DFT results

DFT-r2SCAN run on ScAuSi in No. 187, (20-23) face finished: surface energy = 1.5 J/m^2
DFT-r2SCAN run on SrCa(CO3)2 in No. 11 finished: shear modulus = 34 GPa, elastic modulus = 88 GPa
r2SCAN+rVV10 run on Cu2ZnSnTe2Se2 in No. 5 finished: elongation of the equilibrium crystal shape = 1.037, Wulff shape flatness = 1.11, Wulff-shape surface energy Σγ_hkl A_hkl/ΣA_hkl = 0.52 J/m^2, 5 nm particle formation energy = -0.239 eV/atom, sphericity Ψ of the equilibrium particle shape = 0.94
RPBE run on YMgZn in No. 189 (remark: −2.61 eV on another face) finished: RPBE adsorption energy of N = -1.67 eV
DFT-r2SCAN run on Ca7GaRu16O48 in No. 162 finished: crystal density = 5.13 g cm⁻³, signed distance to the hull of all other phases (positive above) = 34 meV/atom, cohesive energy (E_coh) = 5.12 eV/atom, Fermi-level density of states = 0.16 per eV per atom
DFT-r2SCAN run on Ni2PtB in No. 62, (010) face (remark: on (010), O next to Ni, H to Ni and Pt) finished: r²SCAN barrier height ΔE‡ for dissociating adsorbed H2O = 0.74 eV, r²SCAN transition state energy for dissociative chemisorption of H2O = -0.07 eV
DFT-r2SCAN run on P2-sodium cobalt oxide finished: E_f = -1.6 eV/atom
DFT-r2SCAN run on ErIrGa in No. 62 finished: bulk modulus B = 140 GPa
DFT-r2SCAN run on Rh16W7TeO48 in No. 69 finished: crystal density = 8.18 g cm⁻³, signed distance to the hull of all other phases (positive above) = -1 meV/atom, cohesive energy (E_coh) = 5.35 eV/atom
a hydrogen-like model (on r2SCAN+rVV10's band mass) run on In4Sb3As in P-43m, interstitial Bi (remark: a hydrogen-like estimate) finished: EC − ED (HSE06) = 0.00 eV, HSE06 energy separation between the deepest defect level and the nearest band edge = 0.03 eV
DFT-r2SCAN run on Ba5Au2O8 in No. 139 finished: average volume per atom = 18 Å^3/atom
r2SCAN+rVV10 run on ordered Mg0.75Cd0.25Se in No. 215, (331) face finished: surface energy = 0.7 J/m^2
the study of a defect in HSE06 (with r2SCAN's lattice and size correction) run on Tm2TiO5 in No. 62, F_i defect (remark: 4f levels left out) finished: EC − ED (HSE06) = 3.20 eV, acceptor transition level of the defect above the valence band maximum (HSE06) = 2.07 eV, HSE06 energy separation between the deepest defect level and the nearest band edge = 2.07 eV
DFT-HSE06 run on GaZr7Mo8O32 in No. 5 finished: magnetic moment per atom = 0.3 μB per atom
r2SCAN+rVV10 run on ThRu3C in No. 221, (111) face finished: work function φ = 4.3 eV
a hydrogen-like model (on r2SCAN's band mass) run on SnGe4Te4Se in R3m, Tl on Ge's site (remark: a hydrogen-like estimate) finished: energy of the defect's acceptor level (E_VBM = 0) = 0.00 eV, deepest defect energy level (above the VBM or below the CBM, whichever is closer) = 0.00 eV
DFT-r2SCAN run on Gd11BiAl20O48 in No. 22, (001) face (remark: may be polar) finished: surface energy = 2.0 J/m^2
DFT-r2SCAN run on Hf6FeGa2 in No. 189 finished: magnetic moment per atom = 0.0 μB per atom
DFT-r2SCAN run on Ca2IrO4 in P-62m finished: theoretical Eg = 0.0 eV
RPBE run on Fe6CoAl in No. 166, (10-11) face, slab: large finished: RPBE adsorption energy of H = -0.551 eV, *CO adsorption energy ΔE from RPBE = -1.61 eV, H adsorption energy minus CO adsorption energy (RPBE) = 1.06 eV
DFT-r2SCAN run on LiGdCu2Sb2 in No. 164 (remark: the magnetic order is undecided) finished: magnetic moment per atom = 1.2 μB per atom
DFT-HSE06 run on Ta3O8 in Pmc21 finished: crystal density = 7.55 g cm⁻³, signed distance to the hull of all other phases (positive above) = 117 meV/atom
DFT-r2SCAN run on K4Sn3Se8 in No. 68 finished: crystal density = 3.95 g cm⁻³, signed distance to the hull of all other phases (positive above) = -5 meV/atom, cohesive energy (E_coh) = 3.16 eV/atom [observed: K4Sn3Se8 (orthorhombic): density 4.06 g/cm³ (directly measured density)]
DFT-r2SCAN run on Sc4Pd2In5 in No. 10 finished: bulk modulus B = 79 GPa
DFT-r2SCAN run on La16Pd31PtB32C16 in No. 121 finished: E_f = -0.6 eV/atom
r2SCAN+rVV10 run on LiAlSe2 in Pna21 finished: magnetic moment per atom = 0.0 μB per atom
DFT-r2SCAN run on Tb3Cu20Sb11 in No. 216 finished: shear modulus = 28 GPa, elastic modulus = 77 GPa
DFT-r2SCAN run on MgPt6Al8 in No. 148, (11-23) face finished: work function φ = 4.3 eV
DFT-r2SCAN run on Y8C5 in C2/m finished: γ (most stable face and termination) = 0.72 J/m^2
DFT-r2SCAN run on Zr31NbGa16 in Fmm2 finished: average volume per atom = 20 Å^3/atom
r2SCAN+U+rVV10 run on Ca4MgFe8O17 in No. 1 finished: crystal density = 4.31 g cm⁻³, signed distance to the hull of all other phases (positive above) = 26 meV/atom
HSE06+D3 run on MoSe2 in P63/mmc, neutral Se vacancy, Se-rich finished: energy of formation = 3.2 eV